{"compound": "silicon (Si)", "system": "Ni(i)–Al(Si) center, charge 0, spin 1/2, about Cs symmetry, nucleus: Si with 4 Si at 2.36 Å, 5.88 Å from the atom with the most spin, mean of 2 alike", "method": "r2SCAN on HSE06 geometries", "remark": "the isotropic part lacks core polarization", "isotropic ²⁹Si hyperfine parameter A_iso [MHz]": -12.4, "²⁹Si dipolar hyperfine coupling T (A∥ = a_iso + 2T) [MHz]": -2.68}
{"compound": "beta-silicon nitride", "space_group": "P63/m, No. 176", "system": "Fe(Si) defect, charge 0, spin 2, about Cs symmetry, nucleus: Si with 4 N at 1.73 Å, 3.05 Å from the atom with the most spin", "method": "DD-PBE0 on HSE06 geometries", "remark": "the ground state is unsure; the isotropic part lacks core polarization", "isotropic ²⁹Si hyperfine parameter A_iso [MHz]": -3.52, "²⁹Si dipolar hyperfine coupling T (A∥ = a_iso + 2T) [MHz]": -0.59}
{"compound": "quartz (silica)", "space_group": "P3221, No. 154", "system": "Va(O)–F(O) center, charge 0, spin 1/2, about C1 symmetry, nucleus: Si with 3 O at 1.62 to 1.63 Å and 1 Si at 2.40 Å, 2.4 Å from the atom with the most spin", "method": "PBEsol on HSE06 geometries", "remark": "the isotropic part lacks core polarization", "isotropic ²⁹Si hyperfine parameter A_iso [MHz]": -247, "²⁹Si dipolar hyperfine coupling T (A∥ = a_iso + 2T) [MHz]": -11.4}
{"compound": "zinc-blende Si0.5Ge0.5", "system": "Va(Si)–P(Ge) center, an ordered alloy, charge -2, spin 1/2, about Cs symmetry, nucleus: Si with 4 Ge at 2.40 to 2.44 Å, 4.44 Å from the atom with the most spin, mean of 2 alike", "method": "DD-PBE0 on HSE06 geometries", "remark": "rough, as it's sensitive to the k-mesh; the isotropic part lacks core polarization", "isotropic ²⁹Si hyperfine parameter A_iso [MHz]": -9.27, "²⁹Si dipolar hyperfine coupling T (A∥ = a_iso + 2T) [MHz]": -1.79}
{"compound": "4H-SiC", "space_group": "P63mc", "system": "O on C's site next to O on C's site, 4H polytype, charge -1, spin 1/2, on the hexagonal site of C and the hexagonal site of C, about C1 symmetry, nucleus: Si with 3 C at 1.94 to 1.98 Å and 1 Si at 2.35 Å, 2.9 Å from the atom with the most spin", "method": "DD-PBE0 on HSE06 geometries", "remark": "the isotropic part lacks core polarization", "isotropic ²⁹Si hyperfine parameter A_iso [MHz]": -10.3, "²⁹Si dipolar hyperfine coupling T (A∥ = a_iso + 2T) [MHz]": -7.50}
{"compound": "disilicon dinitride oxide (Si2N2O)", "space_group": "Cmc21, No. 36", "system": "Va(N) defect, charge -2, spin 1/2, about C1 symmetry, nucleus: Si with 1 O at 1.64 Å and 3 N at 1.68 to 1.75 Å, 3.24 Å from the atom with the most spin", "method": "HSE06", "remark": "the isotropic part lacks core polarization", "isotropic ²⁹Si hyperfine parameter A_iso [MHz]": -61.0, "²⁹Si dipolar hyperfine coupling T (A∥ = a_iso + 2T) [MHz]": -2.93}